At the r²SCAN+rVV10 level, the polar Pca2₁ phase of ZrO2 with 12.5 cat.% Ho and compensating vacancies on 3.12% of O sites (zero pressure, one Zr28Ho4O62 SQS) (remark: a more distorted form of the stress-free polar phase is lower) shows an average effective coordination number of Ho of 6.8, a mean interatomic distance from Ho to its bonded neighbors of 2.297 angstrom, an average effective coordination number of Zr of 6.5, a mean interatomic distance from Zr to its bonded neighbors of 2.137 angstrom, an average effective coordination number of O of 3.3 and a mean interatomic distance from O to its bonded neighbors of 2.149 angstrom.